First-principles data

## orthorhombic IrGaB (Cmcm, #63)
r²SCAN results
main component Vzz of the EFG tensor at Ga: -6.16 ×10²¹ V/m²
asymmetry parameter of the electric field gradient at Ga: 0.16
Ga quadrupolar coupling magnitude: 25.5 MHz
position of the highest-frequency peak in the gallium NQR spectrum: 12.8 MHz
main component Vzz of the EFG tensor at B: -1.11 ×10²¹ V/m²
asymmetry parameter of the electric field gradient at B: 0.27